Simulation summary

DFT-PBEsol run on Ge-I, S(Ge), +1 charge state with 1 unpaired e⁻ (remark: from a small supercell, whose images affect the defect strongly) finished: distance from S to Ge (the 3 nearest Ge) = 2.52 Å, distance from S to Ge (the 4th nearest Ge) = 2.55 Å